First-principles data

Crystal, Space group, System, Method, Remark, Result, experiment
corundum-type In₂O₃, -, -, PBE0@PBE, -, calculated minimum direct energy gap 3.132 eV, "In2O3 (Ia-3): optical gap = 3.75 eV (direct, undoped)"
orthorhombic Co₉Nb₂Ti, Cmmm, -, DFT-PBEsol, -, D(E) averaged from about 0.4 eV below to about 0.4 eV above EF 1.220 states/eV per atom; max. atomic spin moment ms 0.000 μB, -
orthorhombic CdS₂SeZn₂, Imm2, -, revPBE, doubtful: it includes the strain energy of another functional's geometry, formation energy -0.70 eV atom⁻¹, -
monoclinic MgS₃Zn₂, Cm, "neutral vacancy on the Zn sublattice (site 2 of 4), 36-atom supercell", r2SCAN+D3(BJ)-ATM, -, total spin magnetic moment of the cell 2 μB; max. atomic spin moment ms 0.299 μB, -